{"formula": "GaAu2Ti", "sg": "P6_3/mmc", "xc": "SevenNet-l3i5 (machine-learned potential)", "shear modulus (Hill average) [GPa]": 19.89, "Young's modulus (Hill average) [GPa]": 56.73, "elastic constant C11 [GPa]": 167.7, "elastic constant C12 [GPa]": 119.2, "elastic constant C13 [GPa]": 104.9, "elastic constant C33 [GPa]": 158.7}
{"formula": "La6Cd3In", "sg": "Pmm2", "xc": "PET-MAD-S 1.6 (machine-learned potential)", "shear modulus (Hill average) [GPa]": 17.09, "Young's modulus (Hill average) [GPa]": 45.65, "Poisson's ratio (Hill average)": 0.336, "longitudinal speed of sound in a polycrystal [km/s]": 3.151, "transverse speed of sound in a polycrystal [km/s]": 1.568, "elastic Debye temperature [K]": 167.3}
{"formula": "AlGa3SbAs3", "sg": "Pmm2", "xc": "PET-OMAD-S (machine-learned potential)", "shear modulus (Hill average) [GPa]": 34.94, "Young's modulus (Hill average) [GPa]": 87.65, "Poisson's ratio (Hill average)": 0.254, "Vickers hardness (empirical estimate) [GPa]": 5.276, "longitudinal speed of sound in a polycrystal [km/s]": 4.604, "transverse speed of sound in a polycrystal [km/s]": 2.643}
{"formula": "ZnAg2GeTe4", "sg": "I-42m", "xc": "PET-OMat-S (machine-learned potential)", "shear modulus (Hill average) [GPa]": 15.43, "Young's modulus (Hill average) [GPa]": 40.93, "elastic constant C11 [GPa]": 51.58, "elastic constant C12 [GPa]": 32.14, "elastic constant C13 [GPa]": 33.44, "elastic constant C33 [GPa]": 53.24}
{"formula": "Pt4Pd", "sg": "R-3m", "xc": "EAM (force field)", "shear modulus (Hill average) [GPa]": 63.44, "Young's modulus (Hill average) [GPa]": 176.7, "elastic constant C11 [GPa]": 373.5, "elastic constant C12 [GPa]": 234.9, "elastic constant C13 [GPa]": 221.4, "elastic constant C33 [GPa]": 370.0}
{"formula": "ZnCd4S4Se", "sg": "R3m", "xc": "Stillinger-Weber (force field)", "shear modulus (Hill average) [GPa]": 40.23, "Young's modulus (Hill average) [GPa]": 99.78, "elastic constant C11 [GPa]": 120.9, "elastic constant C12 [GPa]": 36.92, "elastic constant C13 [GPa]": 33.75, "elastic constant C33 [GPa]": 125.1}
{"formula": "Pd2MgSb", "sg": "Fm-3m", "xc": "PET-OMAD-S (machine-learned potential)", "shear modulus (Hill average) [GPa]": 27.53, "Young's modulus (Hill average) [GPa]": 76.47, "elastic constant C11 [GPa]": 126.8, "elastic constant C12 [GPa]": 108.9, "elastic constant C44 [GPa]": 55.68, "Poisson's ratio (Hill average)": 0.389}
{"formula": "CuScSTe", "sg": "C2/m", "xc": "GGA-PBEsol", "shear modulus (Hill average) [GPa]": 29.66, "Young's modulus (Hill average) [GPa]": 75.91, "highest zone-centre vibration of the computed cell [cm⁻¹]": 304.0, "Poisson's ratio (Hill average)": 0.280, "longitudinal speed of sound in a polycrystal [km/s]": 4.273, "transverse speed of sound in a polycrystal [km/s]": 2.363}